Calculated properties

At the WC level, Mg3VN3 in Cmcm shows a formation energy from the elements of -1.1 eV atom⁻¹.
According to SevenNet-l3i5 (machine-learned potential), InCuAg2 in Pmm2, No. 25 has a formation energy from the elements of 0.0 eV atom⁻¹.
According to PBEsol, Cu5Ni4Co in P-6m2, No. 187 has a formation energy from the elements of 0.1 eV atom⁻¹.
At the LDA level, PtNbS4 in P2/m, No. 10 shows a formation energy from the elements of -0.8 eV atom⁻¹.
At the MACE-MPA-0 (machine-learned potential) level, Hf2CaBaO6 in P4mm, No. 99 (P4mm chemical order, 67% hetero-pairs) shows a formation energy from the elements of -3.5 eV atom⁻¹.
According to PBEsol, ScAlO3 in R3m has a formation energy from the elements of -3.1 eV atom⁻¹.
According to r2SCAN+rVV10, Pt2Si in Pnma, No. 62 (remark: doubtful: it includes the strain energy of another functional's geometry) has a formation energy from the elements of -0.6 eV atom⁻¹. Measurements on Pt2Si (I4/mmm) find a formation enthalpy of -213 kJ/mol (298 K).
At the PBEsol level, AlTlNP in R3m, No. 160 shows a formation energy from the elements of -0.2 eV atom⁻¹.
At the PBE level, TiHf2SiO8 in I-4m2, No. 119 shows a formation energy from the elements of -3.3 eV atom⁻¹.
At the WC level, CdKSb in P6_3mc, No. 186 (remark: doubtful: it includes the strain energy of another functional's geometry) shows a formation energy from the elements of -0.3 eV atom⁻¹.
At the SevenNet-0 (machine-learned potential) level, NiPdRuSi6 in I4mm, No. 107 shows a formation energy from the elements of -0.4 eV atom⁻¹.
At the LDA level, alpha-quartz GeO2 in P3_221, No. 154 shows a formation energy from the elements of -1.9 eV atom⁻¹. In experiments on it, the formation enthalpy is -131.7 kcal/mol (quartz type).
According to PBE, YB4 in P4/mbm, No. 127 (remark: doubtful: it includes the strain energy of another functional's geometry) has a formation energy from the elements of -0.6 eV atom⁻¹. Experiment gives it a formation enthalpy of -261.7 kJ/mol (UB4 type, 298 K, reaction calorimetry with Pt).
According to PBE+U, GdIr4Sn6 in I-42m has a formation energy from the elements of -0.4 eV atom⁻¹.
At the PBE+U level, NbScGd2O7 in Imma, No. 74 shows a formation energy from the elements of -3.7 eV atom⁻¹.
At the LDA level, Sc4Te3 in R-3m shows a formation energy from the elements of -1.0 eV atom⁻¹.